With r²SCAN+rVV10//rev-vdW-DF2, we obtain for the (211) facet of ruthenium silicide (RuSi) [Pm3̄m, No. 221] (remark: not checked against measurements) a work function of 4.69 eV.
With RPBE on rescaled PBEsol geometries, we obtain for the (310) surface of MoSi2 (C11b structure, unreconstructed, vicinal to (110)) (remark: not checked against measurements) a work function of 4.42 eV.
With PBEsol, we obtain for one layer of pseudomorphic Co on Cu(111) (remark: the added element's arrangement is assumed) a work function of 5.30 eV.
With r²SCAN+rVV10, we obtain for W-substituted Ir(111) with 25% W in the first atomic layer (remark: the program warned about an electronic state; the added element's arrangement is assumed) a work function of 5.56 eV.
With r²SCAN+rVV10 on rescaled PBEsol geometries, we obtain for the (40-43) surface of Ru [P63/mmc] (unreconstructed, terrace ending in a close pair of planes, vicinal to (10-11), lowest-energy edge termination in PBEsol, whose least coordinated atom is Ru with 8 neighbours) (remark: not checked against measurements) a work function of 4.99 eV. Measurements on Ru (hcp, P63/mmc) find a work function of 4.52 eV (photoelectric).
Calculations on the (102) facet of nickel silicide (Ni₂Si) [Pnma, No. 62] (outer planes as cut: Si/Si/Si/Ni at depths of 0.0/0.1/0.2/0.4 Å, axes: 5.0 × 3.7 × 7.0 Å) with RPBE//rev-vdW-DF2 (remark: not checked against measurements) yield a work function of 4.58 eV. In the lab, Ni2Si (Pnma) shows a work function of 4.94 eV.
Calculations on the (100) facet of hafnium silicide (HfSi) [Pnma, No. 62] (outer planes as cut: Si/Hf/Hf/Si at depths of 0.0/0.9/1.9/2.8 Å, axes: 6.9 × 3.8 × 5.2 Å) with RPBE//rev-vdW-DF2 (remark: not checked against measurements) yield a work function of 4.69 eV.
Calculations on the (100) facet of nickel silicide (NiSi₂) [Fm3̄m, No. 225] (outer planes as cut: Si2/Ni/Si2/Ni at depths of 0.0/1.4/2.7/4.1 Å) with r²SCAN+rVV10//rev-vdW-DF2 (remark: not checked against measurements) yield a work function of 4.93 eV. Measurements on NiSi2 (Fm-3m) find a work function of 5.03 eV.
With r²SCAN+rVV10//rev-vdW-DF2, we obtain for the (130) facet of zirconium silicide (ZrSi₂) [Cmcm, No. 63] (outer planes as cut: Si/Zr/Si/Si at depths of 0.0/0.2/0.3/1.2 Å, axes: 3.7 × 14.8 × 3.7 Å) (remark: not checked against measurements) a work function of 4.28 eV. Experimentally, ZrSi2 (Cmcm) has a work function of 3.9 eV (approximate mid-value of reported values).
Calculations on Sn-substituted Mo(110) with 25% Sn in the first atomic layer with RPBE (remark: the added element's arrangement is assumed) yield a work function of 4.26 eV.
Calculations on the (001) surface of TiSi2 [Fddd] (axes: 4.8 × 8.3 × 8.5 Å) with r²SCAN+rVV10//rev-vdW-DF2 (remark: not checked against measurements) yield a work function of 3.79 eV. Measurements on TiSi2 (Fddd) find a work function of 3.95 eV.
With rev-vdW-DF2, we obtain for the (110) facet of Mo₃Al intermetallic [Pm3̄n, No. 223] (outer planes as cut: Mo2/Mo2/Al2/Mo2 at depths of 0.0/0.9/1.8/2.6 Å) (remark: not checked against measurements) a work function of 4.66 eV.
Calculations on the (213) facet of Al₃Ti intermetallic [I4/mmm, No. 139] (outer planes as cut: Al/Al/Al/Ti at depths of 0.0/0.4/0.7/1.1 Å, axes: 3.8 × 3.8 × 8.6 Å) with RPBE//rev-vdW-DF2 (remark: not checked against measurements) yield a work function of 4.08 eV.
Calculations on the (211) facet of RuAl intermetallic [Pm3̄m, No. 221] with rev-vdW-DF2 (remark: not checked against measurements) yield a work function of 4.75 eV.
With r²SCAN+rVV10//rev-vdW-DF2, we obtain for the (101̄0) facet of vanadium silicide (VSi₂) [P6₂22, No. 180] (outer planes as cut: Si/Si2/V/Si2 at depths of 0.0/0.6/1.3/1.9 Å) (remark: not checked against measurements) a work function of 4.65 eV. Experimentally, VSi2 (P6222) has a work function of 3.2 eV (298 K).
Calculations on the (3 2 -1) surface of WSi2 (C11b structure, unreconstructed, vicinal to (110), second lowest-energy edge termination in PBEsol at midway chemical potentials, whose least coordinated atom is Si with 5 neighbours, with 1 more Si atom per period than the crystal and its terraces would have) with LDA on rescaled PBEsol geometries (remark: not checked against measurements) yield a work function of 4.93 eV.
Calculations on the (111) facet of nickel silicide (NiSi) [Pnma, No. 62] (outer planes as cut: Ni/Si/Ni/Ni at depths of 0.0/0.2/1.0/1.2 Å, axes: 5.2 × 3.4 × 5.6 Å) with rev-vdW-DF2 (remark: not checked against measurements; the surface reconstructs far from this termination) yield a work function of 4.93 eV. Experimentally, NiSi (Pnma) has a work function of 4.84 eV (approximate value).
With r²SCAN+rVV10//rev-vdW-DF2, we obtain for the (0001) facet of Ni₂Al₃ intermetallic [P3̄m1, No. 164] (outer planes as cut: Ni/Al/Al/Ni at depths of 0.0/1.0/2.4/3.5 Å, axes: 4.0 × 4.0 × 4.9 Å) (remark: not checked against measurements) a work function of 4.25 eV.
Calculations on the (310) facet of Ta [Im3̄m, No. 229] (off-cut from (110), not reconstructed) with RPBE on rescaled PBEsol geometries (remark: not checked against measurements) yield a work function of 3.68 eV. When Ta (Im-3m) is measured, the work function is 4.19 eV (thermionic).
Calculations on W(110), with half a layer of O in threefold hollows (2×1) with PBEsol on r²SCAN+rVV10 geometries yield a work function of 5.15 eV.
With PBEsol, we obtain for the (223) facet of titanium nitride (TiN) [Fm3̄m, No. 225] (N-terminated (111) vicinal, no reconstruction, 2nd-lowest-energy step termination at mid-range μ in PBEsol, lowest CN = 3 (Ti), N step excess of −1.3 atoms per period over bulk and terrace contributions) (remark: not checked against measurements) a work function of 4.87 eV. Experimentally, TiN (Fm-3m) has a work function of 3.74 eV (approximate value).
Calculations on the (101) facet of platinum silicide (PtSi) [Pnma, No. 62] (outer planes as cut: Si/Si/Si/Pt at depths of 0.0/0.8/1.5/1.6 Å, axes: 5.7 × 3.6 × 6.0 Å) with rev-vdW-DF2 (remark: not checked against measurements) yield a work function of 4.60 eV. As measured, PtSi (Pnma) has a work function of 5.4 eV (approximate mid-value of reported values).
With RPBE//rev-vdW-DF2, we obtain for the (101) facet of rhodium silicide (Rh₂Si) [Pnma, No. 62] (outer planes as cut: Rh/Si/Si/Rh at depths of 0.0/0.2/1.3/1.5 Å, axes: 5.5 × 3.9 × 7.4 Å) (remark: not checked against measurements) a work function of 4.39 eV.
With PBEsol, we obtain for the (132) facet of Al₃Sc intermetallic (L12 structure, unreconstructed, vicinal to (111), second lowest-energy edge termination in PBEsol at midway chemical potentials, whose least coordinated atom is Al with 6 neighbours, with 0.33 fewer Sc atoms per period than the crystal and its terraces would have) (remark: not checked against measurements) a work function of 4.39 eV.